Simulation summary

the (100) VTiO4 surface (space group Cmmm) (9.7 Å thick film) was studied in DFT-PBEsol, where its D(E) averaged from about 0.2 eV below to about 0.2 eV above EF equals 0.347 states/eV per atom, its spin polarization near the Fermi level equals 91.79 % and its largest local spin magnetic moment μ_spin equals 0.975 μB. Within DFT-r2SCAN, the (010) surface of WGeSi (space group Cmcm) (12.1 Å film) is found to have a D(E) averaged from about 0.2 eV below to about 0.2 eV above EF of 0.432 states/eV per atom. Within DFT (LDA), a sheet of NbWS2Te2 (space group Cm) (2 layers) is found to have a D(E) averaged from about 0.2 eV below to about 0.2 eV above EF of 0.663 states/eV per atom. Within PBE+D3(BJ), a 2D sheet of LaLuTe6 (space group Amm2) (thickness 1 layer) is found to have a D(E) averaged from about 0.2 eV below to about 0.2 eV above EF of 0.235 states/eV per atom. Within PBE+D3(BJ), ReMoS4 (space group Cm) is found to have a D(E) averaged from about 0.2 eV below to about 0.2 eV above EF of 0.441 states/eV per atom. Within DFT (LDA), 1T-titanium diselenide is found to have a D(E) averaged from about 0.2 eV below to about 0.2 eV above EF of 0.326 states/eV per atom and a ⟨vF⟩ of 4.258 10⁵ m/s. Within DFT-PBE, the (10-10) IrRu surface (space group P-3m1) (9.4 Å thick film) is found to have a D(E) averaged from about 0.2 eV below to about 0.2 eV above EF of 1.329 states/eV per atom. the (10-10) MoTiN2 surface (space group P-3m1) (4.9 Å thick film) was studied in DFT-PBE, where its D(E) averaged from about 0.2 eV below to about 0.2 eV above EF equals 0.531 states/eV per atom. the (10-11) alpha-molybdenum diboride surface (4.1 Å thick film) was studied in DFT-r2SCAN, where its D(E) averaged from about 0.2 eV below to about 0.2 eV above EF equals 0.544 states/eV per atom. The (100) surface of TiTaGeSi3 (space group C2) (8.5 Å film) was studied in RPBE, where its D(E) averaged from about 0.2 eV below to about 0.2 eV above EF equals 0.531 states/eV per atom. Within PBE+D3(BJ), the (100) surface of AuAl (space group P21/m) (12.8 Å film) is found to have a D(E) averaged from about 0.2 eV below to about 0.2 eV above EF of 0.270 states/eV per atom. the (0001) hexagonal close-packed ruthenium metal surface (8.6 Å thick film) was studied in WC, where its D(E) averaged from about 0.2 eV below to about 0.2 eV above EF equals 1.258 states/eV per atom. Within DFT-PBE, the (100) NbVO4 surface (space group P-421m) (4.7 Å thick film) is found to have a D(E) averaged from about 0.2 eV below to about 0.2 eV above EF of 0.418 states/eV per atom, a spin polarization near the Fermi level of 99.84 % and a largest local spin magnetic moment μ_spin of 1.728 μB. Within DFT-PBE, TiWN (space group P3m1) is found to have a D(E) averaged from about 0.2 eV below to about 0.2 eV above EF of 0.425 states/eV per atom, a ⟨vF⟩ of 5.227 10⁵ m/s, a Hill-averaged shear modulus GH of 133.1 GPa, a VRH Young's modulus of 340.6 GPa, a C11 of 457.4 GPa and a C12 of 121.5 GPa. Within DFT-PBE, the (110) surface of TaTiRu2 (space group P4/mmm) (6.6 Å film) is found to have a D(E) averaged from about 0.2 eV below to about 0.2 eV above EF of 0.815 states/eV per atom. Within DFT-PBE, chromium gallium carbide MAX phase (space group P63/mmc) is found to have a D(E) averaged from about 0.2 eV below to about 0.2 eV above EF of 0.799 states/eV per atom.